First-principles data

According to HSE06, the (010) surface of K2CaSn2S4 in C2/m (6.0 Å film) has a theoretical energy band gap of 2.6 eV.
At the r2SCAN-L level, neutral Mg on the Pt site (site 5 of 5) in Mg3Pt12Sc in No. 123 (vs. pure elements, 32 atoms/cell) (remark: doubtful: it includes the strain energy of another functional's geometry) shows an energy of formation of -1.1 eV.